| Crystal | Symmetry | Method | Absorption of a small sphere in water (400 to 700 nm) [μm²/μm³] | Absorption of a small sphere in water (700 to 1350 nm) [μm²/μm³] |
|---|---|---|---|---|
| tetragonal Ca2Ge3Pt4Rh | P-4m2 | DFT (r2SCAN) | 21 | 5.5 |
| Nb3Co5 | Cmmm | DFT (r2SCAN) | 8.4 | 3.5 |
| orthorhombic AgCu4Zn2 | Immm | DFT (r2SCAN) | 23 | 1.8 |
| orthorhombic Au10SnSr | Pmmm | DFT (r2SCAN) | 24 | 4.2 |
| La6AsSe3S2 | C2/m | r2SCAN+rVV10 | 21 | 26 |
| orthorhombic AlGa5 | Cmmm | DFT (r2SCAN) | 1.7 | 0.55 |
| orthorhombic Ca3Ge7Rh2 | Cmmm | DFT (r2SCAN) | 19 | 5.5 |
| orthorhombic ErZn3 | Pnma | DFT (r2SCAN) | 14 | 4.7 |
| monoclinic Ge2SbSe3 | P21/m | r2SCAN+rVV10 | 7.7 | 3.2 |
| YCu3Ga2 | Cmmm | DFT (r2SCAN) | 19 | 7.6 |
| orthorhombic AuCu2Ga | Pmmn | DFT (r2SCAN) | 22 | 2.4 |
| hexagonal BiN3Y4 | P63/mmc | DFT (r2SCAN) | 27 | 9.6 |
| orthorhombic InPd2Sr2 | Immm | DFT (r2SCAN) | 31 | 6.6 |
| Zr2RhIrGe2 | Pmc21 | DFT (r2SCAN) | 12 | 3.7 |
| monoclinic Ag8Sc3 | C2/m | DFT (r2SCAN) | 21 | 5.7 |
| monoclinic GeRuSc2Si | C2/m | DFT (r2SCAN) | 13 | 5.4 |
| YMgRh4In2 | P4/mmm | DFT (r2SCAN) | 16 | 4.8 |
| tetragonal AgMnZn2 | P4/mmm | DFT (r2SCAN) | 22 | 3.1 |
| tetragonal La4NaSe5 | I4/m | r2SCAN+rVV10 | 13 | 27 |
| Sc2SnC | P63/mmc | DFT (r2SCAN) | 18 | 4.9 |
| hexagonal strontium | P63/mmc | DFT (r2SCAN) | 69 | 8.7 |
| tetragonal GaMgSr2 | P4/mmm | DFT (r2SCAN) | 35 | 6.8 |
| NdMgSn | I4/mmm | DFT (r2SCAN) | 14 | 6.9 |
| orthorhombic Al5Ti3 | Pmmm | DFT (r2SCAN) | 15 | 5.1 |